Simulation summary

Calculations on the reaction [CH3O3S]* + Mo(CO)6 → [CH3O3S]Mo(CO)5* + CO at a full inhibitor layer of methanesulfonic acid (bound by MeSO3H + OH* → CH3SO3* + H2O; 3.4 per nm²), less one molecule per cell, on amorphous SiO2 with 4.1×10¹⁴ OH/cm² (1.45 nm² cell) with ωB97M-V//r2SCAN+rVV10 (remark: not checked against measurements; one patch of a glass that a learned potential made; the slab has a lower form) yield an ETS − E(separated reactants) of 0.62 eV, an ETS − EIS, with the adsorbed state as initial state (IS) of 1.53 eV, a reaction energy from the separated reactants to the adsorbed products of 0.22 eV and a reaction energy between isolated reactants and isolated products of 0.40 eV.